1. free-standing (001) slab of polar orthorhombic (Pca21) HfO2 with 6 cation layers, polar axis c, in-plane lattice relaxed, with areas as cut, with 1 × (OH⁻ added on the positive face and H⁺ added on the negative face) per 26 Å² cell: HSE06 on r²SCAN+rVV10 geometries (remark: not checked against measurements; rough, as the bare film leaves this phase) formation energy per pair of surface charges from the clean film and H2O (negative when energetically favoured) 0.307 eV